Computed values

Crystal & Case & Functional & Remark & Average BEC of Sn along a [e] & Average Born effective charge of Sn along the b axis [e] & Born effective charge along c averaged over all Sn ions [e] & Average BEC of O along a [e] & Average Born effective charge of O along the b axis [e] & Born effective charge along c averaged over all O ions [e] \\
\hline
BaTiO$_3$/BaSnO$_3$ superlattice (perovskite structure, (110) orientation) & 3 and 1 cation planes in turn, stress-free, space group Pmm2, pseudocubic axes a ≤ b & PBEsol on r2SCAN+rVV10 geometries & not checked against measurements & 5.28 & 5.28 & 4.52 & -2.98 & -2.98 & -2.67 \\